DFT results

Calculations on phosphorus at the arsenic position (4-fold site) in LaIrRhAs2 in Cmme (site fraction 1/12) with DFT-PBEsol yield a density of states within about 0.4 eV of the Fermi energy of 0.580 states/eV per atom.
With DFT-r2SCAN, we obtain for magnesium at the aluminum position in fluorite-type PtAl2 in Fm-3m (site fraction 1/16) a density of states within about 0.4 eV of the Fermi energy of 0.369 states/eV per atom.
Calculations on Ti3Al2 in R-3m with MVS yield a density of states within about 0.4 eV of the Fermi energy of 0.567 states/eV per atom, a DOS spin polarization near EF of -10.75 % and a largest on-site spin moment of 0.787 Bohr magnetons.
Calculations on CsCuAs in P-1 with DFT-r2SCAN yield a density of states within about 0.4 eV of the Fermi energy of 0.597 states/eV per atom.
With DFT-r2SCAN, we obtain for rhenium at the molybdenum position in TaVMoRu in P4mm (site fraction 1/8) a density of states within about 0.4 eV of the Fermi energy of 0.550 states/eV per atom.
Calculations on SrMg4La in F-43m with DFT-PBEsol yield a density of states within about 0.4 eV of the Fermi energy of 0.848 states/eV per atom.
With DFT-r2SCAN, we obtain for P substituting for As in La4SnAsS2 in P2/m (1 in 4) a density of states within about 0.4 eV of the Fermi energy of 0.328 states/eV per atom.
With PBEsol+D3(BJ), we obtain for the neutral arsenic vacancy (4-fold site) in AlB3P2As2 in P3m1 (cell size N_atoms = 32) a density of states within about 0.4 eV of the Fermi energy of 0.169 states/eV per atom.
With DFT-PBEsol, we obtain for mercury at the gold position in Sr2AuGa4Ge3 in P-4m2 (site fraction 1/4) a density of states within about 0.4 eV of the Fermi energy of 0.309 states/eV per atom.
With DFT-PBEsol, we obtain for SrYZn2Ga2 in C2/m a density of states within about 0.4 eV of the Fermi energy of 0.385 states/eV per atom.
Calculations on the neutral titanium vacancy in Ti2Au in I4/mmm (cell size N_atoms = 27) with rMS-RPBEl yield a density of states within about 0.4 eV of the Fermi energy of 0.830 states/eV per atom.
With GFN1-xTB (tight binding), we obtain for the neutral titanium vacancy (site 2 of 3) in NbTi5O12 in C2/m (cell size N_atoms = 36) a density of states within about 0.4 eV of the Fermi energy of 0.716 states/eV per atom.
Calculations on the neutral nitrogen vacancy (next to 2 Hf, 2 Ti and 2 Zr) in ordered Hf0.375Zr0.375Ti0.25N in Cm (cell size N_atoms = 48) with DFT-PBEsol yield a density of states within about 0.4 eV of the Fermi energy of 0.364 states/eV per atom.
With r2SCAN+rVV10, we obtain for fluorite-type PtSn2 a density of states within about 0.4 eV of the Fermi energy of 0.325 states/eV per atom.
Calculations on LaGa2Ge2 in P-3m1 with DFT-r2SCAN yield a density of states within about 0.4 eV of the Fermi energy of 0.307 states/eV per atom.
Calculations on platinum at the copper position (next to 4 Ag, 4 Ni and 4 Sn) in Ni3Ag7Cu2Sn4 in Pm (site fraction 1/4) with DFT-r2SCAN yield a density of states within about 0.4 eV of the Fermi energy of 0.406 states/eV per atom.